Calculated properties

DFT-PBEsol run on diamond (carbon), neutral vacancy, 54-atom cell finished: average outward movement of the atoms coordinating the defect site = 0.120 Å, maximum host-atom displacement = 0.120 Å
DFT-PBEsol run on δ-WN [P-6m2], O substituting for N, 1 in 18 finished: substitutional energy = -0.27 eV
DFT (LDA) run on chalcopyrite MgSnAs2(110) surface, 6.5 Å film finished: calculated minimum direct band gap = 0.562 eV
optB88-vdW run on HfZrS2Te2 [P3m1], neutral antisite Hf on the Zr sublattice, 24-atom cell finished: density of electronic states g(E) within roughly 0.4 eV on either side of the Fermi level = 0.185 states/eV per atom
DFT-PBEsol run on Cu2ZnSnSe3S [P1] finished: average bond length from Se to its 4 closest atoms = 2.458 Å
DFT-PBE run on Ru2IrNi2Al5(110) surface [P4mm], 4.2 Å film finished: density of electronic states g(E) within roughly 0.2 eV on either side of the Fermi level = 0.951 states/eV per atom
PET-OMAD-S (machine-learned potential) run on YSc4N5(110) surface [I4/mmm], 4.6 Å film finished: E_surf = 1.18 J m⁻²
DFT-HSE06 run on SrS, (001) film, about 9 Å thick finished: electron affinity = 1.66 eV
PET-MAD-S 1.6 (machine-learned potential) run on LaPd2Sb2 [P4/nmm] finished: enthalpy of formation = -0.95 eV/atom
DFT (LDA) run on WSSe [P-3m1], sheet, 3 layers (remark: doubtful) finished: electron affinity = 4.55 eV
PBE+D3(BJ) run on In2AlGaSe4, two-dimensional structure (remark: doubtful) finished: ionisation energy = 5.89 eV
DFT-PBEsol run on Cs2WCl6 (cesium hexachlorotungstate(IV)), slab model of the (110) surface, about 7 Å thick, with Br for the outermost Cl finished: average nearest-neighbor distance = 2.647 Å, thickness between the outermost atoms = 7.149 Å, minimum distance d_min from a substitution site to any atom in the rest of the slab = 2.492 Å
r2SCAN+D3(BJ) run on HfSn3S8 [Cm], neutral S vacancy defect (site 8 of 8), 24-atom cell, from the pure elements finished: ΔEf = 2.10 eV
DFT-PBEsol run on HfO2 (hafnium(IV) oxide) [P42/nmc], (100)-oriented surface, 7.1 Å film finished: calculated Eg = 3.78 eV [observed: bulk HfO2 (phase not stated): band gap = 5.55 eV]
HSE06@PBE run on Ta2O5 (ditantalum pentoxide) [Cmmm], (010)-oriented surface, 19.5 Å film finished: ionisation energy = 6.82 eV
HSE06@PBE run on In2AlGaSe2Te2 [Pm], two-dimensional structure, 1 layer (remark: doubtful) finished: ionisation energy = 6.05 eV
HSE06@PBE run on cotunnite (PbCl2) [Pnma], (010) surface, 9.0 Å film finished: ionisation energy = 7.71 eV
DFT-PBE run on CuPt-ordered InGaAs2 [R3m], Sn on the In site, under +0.8% of biaxial strain in the (0001) plane ({111} on the underlying cubic axes), 25% Sn finished: lattice parameter along the a axis = 4.257 Å, unit-cell parameter c = 20.90 Å, average bond length at the dopant site (4 nearest neighbors) = 2.692 Å, volume change per atom = 1.151 %
DFT-PBEsol run on Cd2MgZnS3Te [Pm], neutral antisite Cd on the Zn sublattice, 32-atom cell finished: calculated largest gap near EF = 1.050 eV, calculated HOMO-LUMO gap = 1.050 eV
DFT (LDA) run on In3TeSeS [Cm], two-dimensional structure, 1 layer finished: electron affinity = 4.57 eV
DFT-HSE06 run on rock-salt PbSe [Fm-3m], (110) surface, 4.4 Å film finished: calculated Eg = 2.18 eV [observed: bulk PbSe (Fm-3m): band gap = 0.27 eV (approximate)]
PBE+D3(BJ) run on Si2CGe [Cm], neutral Si vacancy defect (site 1 of 6), 36-atom cell finished: density of electronic states g(E) within roughly 0.4 eV on either side of the Fermi level = 0.143 states/eV per atom
DFT-PBE run on CoNi2Si6(10-10) surface [P-3m1], 6.6 Å film finished: average nearest-neighbor distance = 2.299 Å, z_max − z_min of the slab's atomic positions = 5.417 Å, closest atom–atom distance = 2.252 Å
DFT-r2SCAN run on Al3In2BN6 [P1] finished: hole effective mass (harmonic mean over directions) = 1.655 m_0
DFT-r2SCAN run on hcp elemental cadmium finished: density of electronic states g(E) within roughly 0.4 eV on either side of the Fermi level = 0.224 states/eV per atom
DFT-PBE run on Pb2HfTiO6 [Pmm2], F on the O site (next to 1 Hf), 8.33% F finished: lattice parameter along the a axis = 4.060 Å, lattice parameter b = 8.132 Å, unit-cell parameter c = 4.350 Å, average distance from the dopant atom to the nearest neighboring atom = 2.123 Å
DFT-PBEsol run on Al3GaN4 [P-43m] finished: G_VRH = 115.7 GPa, VRH-averaged elastic modulus E = 290.7 GPa, enthalpy of mixing ΔH_mix from the F-43m end members GaN and AlN = 0.704 meV atom⁻¹, νH = 0.256, Vickers hardness (empirical model) = 17.47 GPa, polycrystalline longitudinal elastic wave velocity vl = 9.382 km/s
DFT-PBEsol run on fcc copper(001) surface, 10.7 Å film finished: average nearest-neighbor distance = 2.509 Å, z_max − z_min of the slab's atomic positions = 8.888 Å, closest atom–atom distance = 2.498 Å
DFT-PBE run on Sc2Nb2BC [Cm], P on the C site (next to 4 Nb and 2 Sc), 1 in 4 finished: substitutional energy = -0.64 eV
PBE+D3(BJ) run on BiF5 (bismuth(V) fluoride) [I4/m], Mo on the Bi site, 1 in 4 finished: lattice parameter along the a axis = 6.536 Å, unit-cell parameter c = 4.364 Å, average bond length at the dopant site (6 nearest neighbors) = 1.841 Å, volume change per atom = -1.995 %
PET-OMat-S+D3(BJ) (machine-learned potential) run on Zn2SSe [R3m] finished: volume per atom = 21.0 Å³ per atom
DFT-PBE run on In2AlN3 [P3m1], C on the N site (site 1 of 6), 16.7% C finished: calculated HOMO-LUMO gap = 0.000 eV